Computed values

Crystal; Symmetry; System; Theory; Result
WMoS4; P-3m1, no. 164; substitutional bismuth on the molybdenum site, 1 in 8; PBE+D3(BJ); "lattice constant a 3.197 Å; lattice constant c 24.08 Å; mean distance from the doped site to its 6 nearest neighbours 2.610 Å; change in volume per atom 2.295 %"
Hf3Se5Te; R3, no. 146; -; PBE+D3(BJ); "lattice constant a 6.490 Å; lattice constant c 18.63 Å; density 7.755 g/cm³; mean distance to the nearest neighbour 2.688 Å; mean spacing of the layers 6.210 Å"
Al3PAs2; Cc; -; PBEsol; "lattice constant a 6.869 Å; lattice constant b 11.90 Å; lattice constant c 6.868 Å; density 3.284 g/cm³; mean distance to the nearest neighbour 2.402 Å; β of the conventional cell 109.4 °"
InGa2AlP4; Cm; -; r2SCAN; "lattice constant a 14.62 Å; lattice constant b 3.925 Å; lattice constant c 6.797 Å; density 3.893 g/cm³; mean distance to the nearest neighbour 2.383 Å; β of the conventional cell 117.6 °"